Simulation summary

According to optB86b-vdW, CN2NbV2 [No. 38] has a calculated band gap E_g of 0.0 eV.